BaPd4Bi2 (P42/mnm), In substituting for Bi, 1 in 8
functional: DFT (PBEsol)
electronic DOS in a window of about ±0.4 eV centered on the Fermi energy: 0.552 states/eV per atom

1T-hafnium ditelluride (P-3m1), platinum on the hafnium site (Pt_{Hf}), 1 in every 9 substituted
functional: HSE06 hybrid DFT
remark: doubtful: the average over energy may be far from the value at the Fermi level itself, and can even change the other way
electronic DOS in a window of about ±0.4 eV centered on the Fermi energy: 0.138 states/eV per atom